compound; space group; method; remark; energy of formation [eV per atom]
rubidium sodium yttrium chloride (RbNa2YCl6); R3; LDA; -; -2.23
intermetallic MgPt2Al; I4/mmm; PBEsol; -; -0.92
CdP2; Pna21; PET-OMat-S+D3(BJ) (machine-learned potential); -; -0.06
Zn5HgS2Te4; P3m1; HSE06; -; -0.59
molybdenum triboride (MoB3); R-3m; r2SCAN; -; -0.33
InAl3N2P2; P3m1; LDA; -; -0.57
In3AlN3P; P3m1; SCAN+rVV10; -; -0.31
AgBSe2; I-42d; PBEsol; -; -0.06
intermetallic YScPt4Al2; P-6m2; SCAN; doubtful: it includes the strain energy of another functional's geometry; -1.43
calcium nickel phosphide (CaNi2P2); I4/mmm; r2SCAN; -; -0.93
scandium hafnium titanium carbide (ScHfTi2C4); P2/m; MS2; doubtful: it includes the strain energy of another functional's geometry; -0.76
Ba2La2AgAuSe2Te4; Amm2; r2SCAN; doubtful: it includes the strain energy of another functional's geometry; -1.64